[r²SCAN+rVV10] CsEuSiS4 (P212121): shear modulus = 13.2 GPa, Young's modulus = 33.5 GPa, Poisson ratio = 0.27, density = 3.82 g/cm³, hydrostatic bulk modulus = 23.8 GPa, universal anisotropy index = 0.71; vs measured: CsEuSiS4 (orthorhombic): density 3.856 g/cm³ (X-ray density)
[r2SCAN meta-GGA] TbRh2Ge2 (I4/mmm): shear modulus = 72.4 GPa, Young's modulus = 187 GPa, Poisson ratio = 0.29, density = 9.73 g/cm³, hydrostatic bulk modulus = 146 GPa, universal anisotropy index = 0.19
[r2SCAN meta-GGA] ZrTa4Mo5 (P4/mmm): shear modulus = 58.6 GPa, Young's modulus = 161 GPa, Poisson ratio = 0.37, density = 12.6 g/cm³, hydrostatic bulk modulus = 214 GPa, universal anisotropy index = 0.69
[r2SCAN meta-GGA] CaAg2ZnF8 (P-1): shear modulus = 17.3 GPa, Young's modulus = 47.3 GPa, Poisson ratio = 0.37, density = 4.59 g/cm³, hydrostatic bulk modulus = 53.9 GPa, universal anisotropy index = 9.5
[r²SCAN+U] Mn3SnO8 (P63mc): shear modulus = 76.0 GPa, Young's modulus = 194 GPa, Poisson ratio = 0.28, density = 5.19 g/cm³, hydrostatic bulk modulus = 142 GPa, universal anisotropy index = 0.29
[r2SCAN meta-GGA] LaIrPtAl2 (P4/nmm): shear modulus = 43.1 GPa, Young's modulus = 117 GPa, Poisson ratio = 0.35, density = 10.1 g/cm³, hydrostatic bulk modulus = 132 GPa, universal anisotropy index = 0.02
[r2SCAN meta-GGA] Y4CoSe2S (P2/m): shear modulus = 45.8 GPa, Young's modulus = 114 GPa, Poisson ratio = 0.24, density = 5.39 g/cm³, hydrostatic bulk modulus = 73.4 GPa, universal anisotropy index = 0.51
[r2SCAN meta-GGA] V3Ru2Pt3 (Immm): shear modulus = 116 GPa, Young's modulus = 298 GPa, Poisson ratio = 0.29, density = 13.8 g/cm³, hydrostatic bulk modulus = 234 GPa, universal anisotropy index = 0.90
[r²SCAN+rVV10] Tb4Sb3 (I-43d): shear modulus = 35.7 GPa, Young's modulus = 92.2 GPa, Poisson ratio = 0.29, density = 8.65 g/cm³, hydrostatic bulk modulus = 74.3 GPa, universal anisotropy index = 0.26
[r²SCAN+U] NiPdF6 (R-3): shear modulus = 35.2 GPa, Young's modulus = 85.5 GPa, Poisson ratio = 0.22, density = 4.94 g/cm³, hydrostatic bulk modulus = 47.0 GPa, universal anisotropy index = 2.4
[r2SCAN meta-GGA] Nb5Ge3 (I4/mcm): shear modulus = 113 GPa, Young's modulus = 285 GPa, Poisson ratio = 0.25, density = 8.43 g/cm³, hydrostatic bulk modulus = 193 GPa, universal anisotropy index = 0.04; vs measured: density 8.55 g/cm³ (W5Si3 type, X-ray density)
[r2SCAN meta-GGA] Rb4Mg3H10 (Cmce): shear modulus = 16.2 GPa, Young's modulus = 39.2 GPa, Poisson ratio = 0.21, density = 2.49 g/cm³, hydrostatic bulk modulus = 22.3 GPa, universal anisotropy index = 0.06
[r2SCAN meta-GGA] Hf5Te4 (I4/m): shear modulus = 37.5 GPa, Young's modulus = 97.7 GPa, Poisson ratio = 0.30, density = 10.7 g/cm³, hydrostatic bulk modulus = 83.2 GPa, universal anisotropy index = 0.67
[r2SCAN meta-GGA] VNi4P16 (C2/c): shear modulus = 94.3 GPa, Young's modulus = 228 GPa, Poisson ratio = 0.21, density = 4.33 g/cm³, hydrostatic bulk modulus = 130 GPa, universal anisotropy index = 0.06
[r2SCAN meta-GGA] Mg2NbNi9 (P4/mmm): shear modulus = 88.9 GPa, Young's modulus = 228 GPa, Poisson ratio = 0.28, density = 7.84 g/cm³, hydrostatic bulk modulus = 172 GPa, universal anisotropy index = 0.91
[r2SCAN meta-GGA] CaMg2Se3 (Immm): shear modulus = 39.2 GPa, Young's modulus = 96.6 GPa, Poisson ratio = 0.23, density = 4.02 g/cm³, hydrostatic bulk modulus = 59.9 GPa, universal anisotropy index = 0.03